GGA-PBEsol predicts that InAlO3 (R3c) (-0.5% biaxial strain in the (11-20) plane) has a mh* (harmonic average over directions) of 2.738 m_0, a strain energy of 0.626 meV per atom and an average of the two in-plane principal stresses (tension taken as positive) of -1.635 GPa. In the lab, MgNb2O6 (columbite, Pbcn) shows a density of 5.04 g/cm³. GGA-PBEsol predicts that MgNb2O6 (P21/c) has a crystal density of 5.012 g/cm^3, a nearest-neighbor distance averaged over all atoms of 1.910 Å, a lattice parameter a of 5.687 Å, a b of 5.067 Å, a unit-cell edge length c of 15.03 Å and a lattice angle β of the conventional cell of 110.5 degrees. WC predicts that MgCu2O4 (I41/a) (under 3 GPa pressure) has a calculated band gap of 0.52 eV. In the lab, Fe0.5Ni0.5 (alloy, Fm-3m) shows an ordered moment of 2.54 μB (single crystal, for Fe, 300 K, disordered, neutron scattering). r²SCAN predicts that NiFe (R-3m) has a mean density of states in a window of roughly ±0.2 eV centred on EF of 0.824 states/eV per atom, a ⟨vF⟩ of 3.897 10⁵ m/s, an electron spin polarization in an energy window around EF of -67.72 % and a largest local spin magnetic moment μ_spin of 2.781 μB. GGA-PBE predicts that Sc6Co7Tl16 (I4/mmm) has a lattice parameter a of 9.538 Å and a unit-cell edge length c of 13.36 Å. GGA-PBE predicts that SrHfZn2Sb4 (P4mm) (under 2 GPa pressure) has a lattice parameter a of 4.340 Å, a unit-cell edge length c of 10.41 Å, a crystal density of 7.485 g/cm^3, a nearest-neighbor distance averaged over all atoms of 2.936 Å and an average nearest-neighbor distance at the 4-coordinate Zn site of 2.796 Å. GGA-PBEsol gives Mn5CdSe (P4/mmm) (+1.6% biaxial strain in the (001) plane, other dimensions held) a mean density of states in a window of roughly ±0.4 eV centred on EF of 0.844 states/eV per atom, a largest local spin magnetic moment μ_spin of 3.293 μB, a strain energy of 5.378 meV per atom and an average of the two in-plane principal stresses (tension taken as positive) of 3.691 GPa. r²SCAN gives LiAuSb (P-43m) a calculated band gap of 0.00 eV.